Calculated properties

Crystal & System & Theory & Remark & Result \\
\hline
initial complex of RuOF4 with AlCl3 on the gas-phase ligand-exchange pathway to RuOClF3 + AlCl2F & multiplicity = 1 & PBE0-D3(BJ)//ωB97X-D3(BJ) & not checked against measurements & enthalpy at 298 K relative to the separated reactants -69.2 kJ/mol \\
Ir(111), with a quarter layer of O in fcc hollows (2×2) & C atom (in C2H3O; bonded to 3 H and C) of reacted acetic acid (split into C2H3O (on Ir and O) and OH (on Ir)), coverage 0.98 per nm² & RPBE ΔSCF on r2SCAN+rVV10 geometries & other products may be lower & core-level C 1s binding energy (from the Fermi level, calibrated to one measured line) 284.73 eV \\
reaction chain-C6* → CCCC* + C2* on Si-terminated C54-TiSi2(111) & chain-C6: a chain of bare carbon atoms & RPBE//rev-vdW-DF2 & the surface itself rearranges & activation barrier from the adsorbed reactant 1.15 eV \\
amorphous Al2O3 with 7.2 OH per nm² & reaction [C6H5S]* + Mo(CO)6 → [C6H5S]Mo(CO)5* + CO at a full inhibitor layer of benzenethiol (bound by PhSH + OH* → C6H5S* + H2O; 2.7 per nm²), 1.11 nm² cell & rev-vdW-DF2//r2SCAN+rVV10 & not checked against measurements; one patch of a glass that a learned potential made; the slab has a lower form & reaction energy (from the separated reactants to the adsorbed products) -0.07 eV; reaction energy (from the separated reactants to the separated products) 0.10 eV \\
clean GaAs(110) surface & Si atom (bonded to N and 3 C) of intact adsorbed SiMe3(NMe2), 0.74 nm⁻² coverage & r2SCAN on r2SCAN+rVV10 geometries & - & Bader charge of Si (ground state) 2.84 e; Bader charge of Si (with the core hole, counting its charge) 2.04 e; adsorbate's gain of Bader electrons with the core hole (which overstates the charge transfer) 0.15 \\
low-density amorphous InGaZnO$_4$ (5.53 g/cm³) & In atom (neighbours O at 2.01, 2.01, 2.03, 2.23 and 2.27 Å; nearest metal In at 3.08 Å), no defects, quench #5 & LAK ΔSCF on r2SCAN geometries & not checked against measurements; a learned potential made the glass & core-level In 3d binding-energy shift (relative to its element's mean in the defect-free film) -0.14 eV \\
tetragonal rutile tin dioxide & Er incorporated on the Sn sublattice, in the q = -1 charge state & PBEsol (partly with r2SCAN force constants) + T-matrix & not checked against measurements; the defect's scattering is probably a little low; a weak resonance can come from the cell's size & resonant phonon-scattering frequency 1.9 THz \\
baddeleyite-type hafnium oxide & point defect B$_{Hf}$, charge 0, spin 1/2, about C1 symmetry, nucleus: O with 3 Hf at 2.08 to 2.19 Å and 1 O at 2.19 Å, 2.19 Å from the atom with the most spin & DD-PBE0 on HSE06 geometries & - & isotropic ¹⁷O hyperfine coupling a -54.6 MHz; axial ¹⁷O hyperfine coupling b (A∥ = a + 2b) -50.9 MHz; quadrupole coupling eQVzz/h of ¹⁷O -5.57 MHz; net spin on the atom (in its Voronoi cell) 0.313 electrons \\